Simulation summary

DD-r²SCAN run on IGZO in #10, Pt_Ga, ordered cation sublattice, most stable configuration taken separately for each charge state (remark: not checked against measurements) finished: lowest eigenvalue of the elastic dipole tensor in charge state +1, with the Fermi level at the VBM (positive for lattice expansion) = 2.1 eV, middle of the three eigenvalues of the elastic dipole P, charge state q = +1, Fermi level pinned at the VBM, P > 0 for expansion = 9.6 eV, P_max(q = +1, EF = E_VBM), largest eigenvalue of the elastic dipole tensor (positive = expansion) = 12.2 eV
r²SCAN+rVV10 run on α-cristobalite SiO2(101) with 4.9 single silanols per nm², etch step (*O)3SiF + H2S(g) → (*O)2SiF(SH) + *OH (H2S breaking the Si-O back bond), 1.63 nm² cell finished: E_HOMO (slab, before reaction, vs. vacuum) = -8.21 eV, lowest unoccupied level of the slab relative to the vacuum level before reaction = -1.53 eV, transition-state shift in the cell's outward dipole moment, referenced to the surface before the step = 0.02 e Å